Calculated properties

formula; system; functional; remark; EB(Al 2p3/2) (adsorbate-free surface E_vac = 0, calibrated to one experimental line) [eV]
bare amorphous Al2O3 substrate; "surface Al atom (bonded to 4 O, and to F of the adsorbate; 1.1 Å below the adsorbate-free surface's top heavy atom) beside reacted WF6 (split into F5W (on Al and O) and F (on Al)), adsorbed at a surface density of 0.90 × 10¹⁴ per cm²"; HSE06 ΔSCF on r²SCAN+rVV10 geometries; "its lab check passed, but had no case like this; one small patch, and a learned potential made the glass; its calibration, in a metal, may not carry over; other products may be lower"; 80.47